DFT results

| crystal | system | theory | remark | result |
|---|---|---|---|---|
| (101) face of α-cristobalite (SiO2) bearing 4.9 single silanols (≡Si–OH) per square nanometre | reaction O-H* + SiMe2(OMe)2 → O-SiMe2(OMe)* + MeOH (first ligand exchange), 1.63 nm² cell | HSE06-D3(BJ)//r2SCAN+rVV10 with a ωB97M-V cluster correction | r2SCAN+rVV10 missed its lab check on barriers; a higher saddle may lie on the way | activation energy E_a measured from the adsorbed state 1.31 eV; barrier height measured from the separated reactants 0.32 eV; transition-state energy relative to the adsorbed products 1.52 eV |
| germanium (100) surface in the 2×1 reconstruction with one bromine atom at each end of every dimer | etch step (*Ge)2(*GeBr)GeBr + HCl(g) → (*Ge)2GeBrCl + *GeHBr (HCl breaking the Ge-Ge dimer bond), 1.28 nm² cell | HSE06-D3(BJ)//r2SCAN+rVV10 | r2SCAN+rVV10 missed its lab check on barriers | E_a (from the adsorbed state) 1.98 eV; energy of the transition state with respect to the infinitely separated reactants 1.78 eV; backward barrier 1.29 eV |
| β-Si3N4(0001) with 6.0 F and 6.0 NH per nm² | ligand transfer F* + Hacac → acac* + HF, which hands acac to a top Si atom (originally bonded to 3 N and 1 F), 1.50 nm² cell | HSE06-D3(BJ)//r2SCAN+rVV10 | r2SCAN+rVV10 missed its lab check on barriers | E_a from the adsorbed state 2.10 eV; E_TS − E_separated reactants 1.56 eV; E_TS − E_products(ads) 1.27 eV; max_(i<j) (E_j − E_i) along the reaction path, including desorption 2.10 eV |
| Si(111)-(2×2) in the adatom/rest-atom reconstruction, adsorbate-free | etch step SOCl2(g) → Cl (on 1 Si) + SOCl (on 1 Si) (SOCl2 breaking its S-Cl bond), 1.54 nm² cell | r2SCAN+rVV10 | not checked against measurements; no saddle was found; the barrier from the intact adsorbed state is unknown | transition-state energy relative to the initial state of the path 0.00 eV |